Computed values

Q: What does r2SCAN+rVV10 give for a free-standing (101) slab of polar orthorhombic (Pca21) Hf₀.₅Zr₀.₅O₂ with 8 cation layers (polar axis: c, ordering: alternate Hf and Zr planes, cell area: 37 Å², adsorbed per face: 2 H₂O/cell, positive-to-negative face transfer: 1 H⁺/cell) (remark: not checked against measurements)?
A: The mean nearest-neighbor cation–anion distance in cation layer 1 from the polarization's positive face is 2.066 Å, the mean nearest-neighbor cation–anion distance in cation layer 2 from the polarization's positive face is 2.140 Å, the mean nearest-neighbor cation–anion distance in cation layer 3 from the polarization's positive face is 2.140 Å, the mean nearest-neighbor cation–anion distance in cation layer 4 from the polarization's positive face is 2.140 Å, the mean nearest-neighbor cation–anion distance in cation layer 5 from the polarization's positive face is 2.140 Å and the mean nearest-neighbor cation–anion distance in cation layer 6 from the polarization's positive face is 2.139 Å.

Q: What does r2SCAN+rVV10 give for a free-standing HfO₂ slab (parent phase: monoclinic P21/c, orientation: (111), cation layers: 5) (bare slab subjected to a biaxial strain of +1.5%) (remark: not checked against measurements)?
A: The mean nearest-neighbor cation–anion distance in cation layer 1 from the surface (two-face average) is 2.105 Å, the mean nearest-neighbor cation–anion distance in cation layer 2 from the surface (two-face average) is 2.131 Å and the mean nearest-neighbor cation–anion distance in cation layer 3 from the surface (two-face average) is 2.132 Å.

Q: What does r2SCAN+rVV10 give for a free-standing (010) slab of polar orthorhombic (Pca21) ZrO₂ with 8 cation layers (c as the polar axis, lateral cell dimensions optimized, areas of the unrelaxed slab, no adsorbates) (remark: not checked against measurements)?
A: The mean nearest-neighbor cation–anion distance in cation layer 1 from the surface (two-face average) is 2.087 Å, the mean nearest-neighbor cation–anion distance in cation layer 2 from the surface (two-face average) is 2.147 Å, the mean nearest-neighbor cation–anion distance in cation layer 3 from the surface (two-face average) is 2.155 Å and the mean nearest-neighbor cation–anion distance in cation layer 4 from the surface (two-face average) is 2.150 Å.

Task: estimate the r2SCAN+rVV10 result for a self-standing CeO₂(100) film of 6 cationic layers derived from the bulk Fm-3m fluorite structure (with 2 adsorbed H₂O per face in a 29 Å² surface unit cell) (remark: not checked against measurements).
Answer: mean nearest-neighbor cation–anion distance in cation layer 1 from the surface (two-face average) 2.356 Å, mean nearest-neighbor cation–anion distance in cation layer 2 from the surface (two-face average) 2.347 Å and mean nearest-neighbor cation–anion distance in cation layer 3 from the surface (two-face average) 2.350 Å

Q: What does r2SCAN+rVV10 give for a free-standing (001) film of 6 cation layers cut from brookite (Pbca) TiO2 (indexed on a 9.2 × 5.4 × 5.1 Å cell, with 3 H2O taken up on each face per 50 Å² cell) (remark: not checked against measurements)?
A: The mean nearest-neighbor cation–anion distance in cation layer 1 from the surface (two-face average) is 1.924 Å, the mean nearest-neighbor cation–anion distance in cation layer 2 from the surface (two-face average) is 1.940 Å and the mean nearest-neighbor cation–anion distance in cation layer 3 from the surface (two-face average) is 1.943 Å.